compound; symmetry; case; functional; remark; result
ZrAl3; I4/mmm, no. 139; D0₂₃, sheared on (001) toward [010] under pure shear stress, all other stresses relaxed; r2SCAN; -; "strain energy (at 21% shear strain) 183.3 meV/atom; strain energy (at 23.4% shear strain) 219.9 meV/atom; strain energy (at 24.5% shear strain) 237.6 meV/atom; strain energy (at 24.9% shear strain) 244.6 meV/atom"
Pd2Al3; P-3m1, no. 164; D5₁₃, shear plane (11-20), shear direction [0001], other five stress components held at zero; r2SCAN; the indices depend on the axes' setting, which may be turned 180° about c from the usual one; "strain energy (at 18.4% shear strain) 105.7 meV/atom; strain energy (at 19.2% shear strain) 114.1 meV/atom; strain energy (at 21% shear strain) 124.7 meV/atom"
ZnO; P63mc, no. 186; WZ, [2-1-13] tension, other σij = 0; r2SCAN; -; "strain energy (at 1% tensile strain) 0.5 meV/atom; strain energy (at 2.5% tensile strain) 2.8 meV/atom; strain energy (at 5% tensile strain) 10.8 meV/atom; strain energy (at 7.5% tensile strain) 24.2 meV/atom; strain energy (at 10% tensile strain) 42.5 meV/atom; strain energy (at 12.5% tensile strain) 65.6 meV/atom"
VAl3; I4/mmm, no. 139; D0₂₂-type, [100] shear on (010), only the resolved shear stress nonzero; r2SCAN; -; "strain energy (at 1.4% shear strain) 1.3 meV/atom; strain energy (at 3.5% shear strain) 8.2 meV/atom; strain energy (at 7% shear strain) 32.4 meV/atom; strain energy (at 10.5% shear strain) 71.6 meV/atom; strain energy (at 14% shear strain) 124.2 meV/atom; strain energy (at 17.5% shear strain) 188.2 meV/atom"
P; Cmce, no. 64; A17 type, a < c < b, [001] tensile loading with all other stress components relaxed; r2SCAN+rVV10; -; "strain energy (at 1% tensile strain) 0.3 meV/atom; strain energy (at 2.5% tensile strain) 1.9 meV/atom; strain energy (at 5% tensile strain) 7.6 meV/atom; strain energy (at 7.5% tensile strain) 16.9 meV/atom; strain energy (at 10% tensile strain) 29.2 meV/atom; strain energy (at 12.5% tensile strain) 44.4 meV/atom"
Ru2Al3; I4/mmm; Os2Al3-type structure, in tension along [110], other stresses relaxed; r2SCAN; -; "strain energy (at 1% tensile strain) 1.3 meV/atom; strain energy (at 2.5% tensile strain) 8.1 meV/atom; strain energy (at 5% tensile strain) 30.9 meV/atom; strain energy (at 7.5% tensile strain) 66.1 meV/atom"
ZrO2; P42/nmc; tetragonal structure, in tension along [110], other stresses relaxed; r2SCAN; past the first instability in r2SCAN; "strain energy (at 5% tensile strain) 36.0 meV/atom; strain energy (at 7.5% tensile strain) 78.6 meV/atom; strain energy (at 10% tensile strain) 136.0 meV/atom; strain energy (at 12.5% tensile strain) 206.5 meV/atom; strain energy (at 15% tensile strain) 289.3 meV/atom; strain energy (at 17.5% tensile strain) 383.3 meV/atom"
W; Im-3m; ordered alloy with Ru on 1 of 16 W sites, neutral W15Ru cell of symmetry Pm-3m, in tension along [100], other stresses relaxed; r2SCAN; -; "strain energy (at 1% tensile strain) 1.9 meV/atom; strain energy (at 2.5% tensile strain) 11.8 meV/atom; strain energy (at 5% tensile strain) 44.3 meV/atom; strain energy (at 7.5% tensile strain) 92.5 meV/atom; strain energy (at 10% tensile strain) 151.2 meV/atom; strain energy (at 12.5% tensile strain) 214.6 meV/atom"
GaAs; F-43m; ordered alloy with Te on 1 of 8 As sites, neutral Ga8As7Te cell of symmetry F-43m, in tension along [111], other stresses relaxed; r2SCAN; -; "strain energy (at 15% tensile strain) 126.9 meV/atom; strain energy (at 16.2% tensile strain) 145.1 meV/atom; strain energy (at 17.5% tensile strain) 162.8 meV/atom"
SiO2; P41212, no. 92; tetragonal α-cristobalite, [110] tension, other five stress components relaxed; r2SCAN; "the structure may change to another form before the highest stress; past the first instability in r2SCAN"; "strain energy (at 22.5% tensile strain) 164.5 meV/atom; strain energy (at 25% tensile strain) 212.8 meV/atom; strain energy (at 27.5% tensile strain) 268.9 meV/atom; strain energy (at 30% tensile strain) 332.8 meV/atom; strain energy (at 32.5% tensile strain) 404.7 meV/atom; strain energy (at 35% tensile strain) 484.5 meV/atom"
MoSi2; P6222, no. 180; C40-type, [0001] tensile loading, transverse and shear stresses relaxed; r2SCAN; "treated as a metal, though r2SCAN gives it a small gap; past the first instability in r2SCAN"; "strain energy (at 15% tensile strain) 231.2 meV/atom; strain energy (at 17.5% tensile strain) 294.4 meV/atom; strain energy (at 20% tensile strain) 360.9 meV/atom; strain energy (at 22.5% tensile strain) 429.8 meV/atom; strain energy (at 25% tensile strain) 500.0 meV/atom; strain energy (at 27.5% tensile strain) 570.8 meV/atom"
WC; P-6m2; WC-type structure, in biaxial tension in (0001), equal strains in the plane, free along its normal; r2SCAN; -; "strain energy (at 12% biaxial strain) 638.3 meV/atom; strain energy (at 14% biaxial strain) 827.0 meV/atom"